Formula & System & Method & Remark & ⁶⁷Zn NQCC (C_Q) [MHz] \\
\hline
low-density a-InGaZnO$_{4}$ model with ρ = 4.75 g·cm⁻³ & Zn atom (bonded to 4 O at 1.88 to 2.18 Å), non-defective cell, melt-quench realization 8 & LAK on r2SCAN geometries & such values missed their lab check; a learned potential made the glass & 44.6 \\